First-principles data

## layered perovskite NaLaTiO4
HSE results
calculated band gap: 4.25 eV

## ZnNi9O10 (P-1)
HSE results
calculated band gap: 4.11 eV

## EuPO4 (P2_1/c)
r²SCAN results
calculated band gap: 0.36 eV

## Tl2Y2Te3Se (P3m1)
HSE results
calculated band gap: 1.27 eV